Calculated properties

[r2SCAN meta-GGA] rhombohedral Al3LuO6 (space group R3), neutral Lu vacancy, 40-atom cell: mean radial displacement of the defect's first coordination shell (positive outward) = 0.100 angstrom, largest displacement of a host atom = 0.213 angstrom
[DFT (PBEsol)] trigonal GePdTi (space group P31m), neutral Ge vacancy (next to 6 Pd and 3 Ti), 27-atom cell: mean radial displacement of the defect's first coordination shell (positive outward) = -0.184 angstrom, largest displacement of a host atom = 0.327 angstrom